DFT-LDA run on ZnTi₆Te₂ in #189 finished: density of electronic states g(E) within roughly 0.4 eV on either side of the Fermi level = 0.904 states/eV per atom
r2SCAN+rVV10 run on CuAuRh₂Sc₄ in #166, palladium-for-copper substitution, 1 in 4 finished: density of electronic states g(E) within roughly 0.4 eV on either side of the Fermi level = 0.566 states/eV per atom
r2SCAN meta-GGA run on Mg2RhGa in P63/mmc, Al substituting for Ga, 1 in 8 finished: density of electronic states g(E) within roughly 0.4 eV on either side of the Fermi level = 0.497 states/eV per atom
r2SCAN meta-GGA run on AlGa₄N₂P₃ in #160 finished: density of electronic states g(E) within roughly 0.4 eV on either side of the Fermi level = 0.049 states/eV per atom
HSE06 hybrid DFT run on TiV2Sn in P42/mmc, Nb substituting for Ti, 12.5% Nb (remark: doubtful: the cells may differ in a second way, such as a distortion that only some of them made, so their differences needn't come from the stated change) finished: density of electronic states g(E) within roughly 0.4 eV on either side of the Fermi level = 0.829 states/eV per atom
r2SCAN meta-GGA run on BiZnAg in #12, antimony-for-zinc substitution, 1 in 8 finished: density of electronic states g(E) within roughly 0.4 eV on either side of the Fermi level = 0.285 states/eV per atom
HSE06 hybrid DFT run on Sn5Te7 in P-3m1, Bi substituting for Sn (site 2 of 3), 1 in 15 finished: density of electronic states g(E) within roughly 0.4 eV on either side of the Fermi level = 0.427 states/eV per atom
DFT (PBEsol) run on AlGa₂Co₃ in #123, neutral vacancy on the cobalt sublattice (next to 4 Al and 4 Ga), 24-atom cell finished: density of electronic states g(E) within roughly 0.4 eV on either side of the Fermi level = 0.542 states/eV per atom, spin polarization near the Fermi level = 2.10 %, total spin moment per cell = 0.854 μB, largest local spin magnetic moment μ_spin = 0.194 μB
DFT (PBEsol) run on Hf₃Si₂ in #127 finished: density of electronic states g(E) within roughly 0.4 eV on either side of the Fermi level = 0.652 states/eV per atom
r2SCAN-L run on Al₈CoLa₂ in #65, mercury-for-aluminum substitution (site 3 of 3), 1 in 24 (remark: doubtful: the cell isn't fully relaxed) finished: density of electronic states g(E) within roughly 0.4 eV on either side of the Fermi level = 0.372 states/eV per atom
HSE06 hybrid DFT run on Ta4AlC3 in P63/mmc, Na substituting for Ta (3-fold site), 12.5% Na finished: density of electronic states g(E) within roughly 0.4 eV on either side of the Fermi level = 0.253 states/eV per atom
HSEsol run on rhombohedral CuLaO₃ finished: density of electronic states g(E) within roughly 0.4 eV on either side of the Fermi level = 0.181 states/eV per atom
DFT (PBEsol) run on RuNb₅ in #12, scandium-for-niobium substitution (site 1 of 3), 1 in 20 finished: density of electronic states g(E) within roughly 0.4 eV on either side of the Fermi level = 0.869 states/eV per atom
AM05 run on ZrNb2VN4 in Pmm2 finished: density of electronic states g(E) within roughly 0.4 eV on either side of the Fermi level = 0.410 states/eV per atom
MS-B86bl run on Al₂LaSi₂ in #164, neutral vacancy on the silicon sublattice, 45-atom cell finished: density of electronic states g(E) within roughly 0.4 eV on either side of the Fermi level = 0.381 states/eV per atom
r2SCAN+D3(BJ) run on Sb₃Se₂ in #166 finished: density of electronic states g(E) within roughly 0.4 eV on either side of the Fermi level = 0.471 states/eV per atom
DFT (PBEsol) run on TaIr3 in R-3m, Zr substituting for Ta (site 1 of 2), 1 in 12 finished: density of electronic states g(E) within roughly 0.4 eV on either side of the Fermi level = 0.431 states/eV per atom
AM05 run on Co₄IrTi in #216, iron-for-cobalt substitution, 1 in 16 finished: density of electronic states g(E) within roughly 0.4 eV on either side of the Fermi level = 1.244 states/eV per atom, spin polarization near the Fermi level = -52.24 %, total spin moment per cell = 24.65 μB, largest local spin magnetic moment μ_spin = 2.354 μB
r2SCAN+D3(BJ)-ATM run on Ti6In2N in P-3m1, neutral In vacancy, 27-atom cell finished: density of electronic states g(E) within roughly 0.4 eV on either side of the Fermi level = 1.139 states/eV per atom
vdW-DF-cx run on Al₅Cu₂AgCo₂ in #8, neutral vacancy on the aluminum sublattice (6-fold site), 30-atom cell (remark: doubtful: the average over energy may be far from the value at the Fermi level itself, and can even change the other way) finished: density of electronic states g(E) within roughly 0.4 eV on either side of the Fermi level = 0.475 states/eV per atom
HSE06 hybrid DFT run on Sc8P3Te3S in R-3m finished: density of electronic states g(E) within roughly 0.4 eV on either side of the Fermi level = 0.383 states/eV per atom
mBEEF run on CuNiP in F-43m, Au substituting for Ni, 1 in 8 finished: density of electronic states g(E) within roughly 0.4 eV on either side of the Fermi level = 0.566 states/eV per atom
r2SCAN meta-GGA run on Fe6GaAl in P4/mmm finished: density of electronic states g(E) within roughly 0.4 eV on either side of the Fermi level = 0.450 states/eV per atom, spin polarization near the Fermi level = -45.12 %, largest local spin magnetic moment μ_spin = 2.580 μB
r2SCAN+rVV10 run on Al₃PdCa₂ in #194, sodium-for-calcium substitution, 1 in 12 finished: density of electronic states g(E) within roughly 0.4 eV on either side of the Fermi level = 0.387 states/eV per atom